Simulation summary

Formula  Symmetry  Functional  Smallest cell that fits Si(111) within 2% [Å²]  Strain at the best simple match to Si(111) [%]
Y2O2(O2)  P21/c  r2SCAN  193  3.6